- monoclinic NiK3OTe (P2_1/m, No. 11): r²SCAN formation energy -1.12 eV/atom
- orthorhombic TiCsBr4 (Cmcm, No. 63): r²SCAN+U+rVV10 formation energy -1.60 eV/atom